DFT results

Calculations on YGaAl₃N₅ (Imm2) with PBEsol yield a volume per atom of 12 A^3/atom. Calculations on W₂IrNi (P4/mmm) with revTPSS yield a volume per atom of 14 A^3/atom.